Simulation summary

| Crystal | Space group | Functional | Remark | Result |
|---|---|---|---|---|
| Sr3HgF8 | Pm-3m | PET-OMAD-S (machine-learned potential) | - | elastic Debye temperature θ_D 261.5 K |
| K₂NaRhF₆ | Fm3̄m, cubic | DFT (PBEsol) | - | VRH shear modulus G 24.27 GPa; E_Hill 62.34 GPa; elastic stiffness c11 105.0 GPa; elastic stiffness c12 19.73 GPa; elastic stiffness c44 16.34 GPa |
| Ti₃Rh₅ | P4/mmm, tetragonal | SevenNet-l3i5 (machine-learned potential) | doubtful: it relaxed to a cell whose proportions differ from the given one's by over 8% | VRH shear modulus G 37.42 GPa; E_Hill 103.7 GPa; elastic stiffness c11 177.8 GPa; elastic stiffness c12 120.2 GPa; elastic stiffness c13 146.2 GPa; elastic stiffness c33 196.8 GPa |
| HfTi₂SSe₅ | P3m1, trigonal | r²SCAN+D3(BJ) | - | computed VBM–CBM gap 0.00 eV |
| Ti₂ZrRh | P4/mmm, tetragonal | MS2 | doubtful: it includes the strain energy of another functional's geometry | heat of formation -0.40 eV/atom |
| AlLaPtAu | R3m, rhombohedral | DFT-LDA | doubtful: it includes the strain energy of another functional's geometry | heat of formation -0.88 eV/atom |
| Sn2PbGe3Te6 | P1 | hybrid DFT (HSE06) | - | volume per atom 30.8 Å³/atom |
| Cu₂GeCl₆ | R3̄, rhombohedral | HSE06+D3 | - | lowest optical phonon frequency at Γ (imaginary shown as negative) 47.12 cm⁻¹ |